First-principles data

r²SCAN with HSE06 band edges gives a V_{Nb} center in NbRhGe in F-43m (defect formation energy minimized over growth conditions) an E_f(q = -3, E_F = E_VBM) of 6.13 eV.